Compound, Space group, Case, Method, Formation energy calculated with the BEEF-vdW functional [eV/atom], BEEF-vdW ensemble standard deviation of the formation energy [eV/atom], Spread in the energy relative to the mixture of competing phases [meV/atom], Fraction of the ensemble in which it is lower in energy than the mixture of competing phases [%]
IrPtSi, "Pnma, orthorhombic", compare: mixture, BEEF-vdW, -0.643, 0.078, 23, 100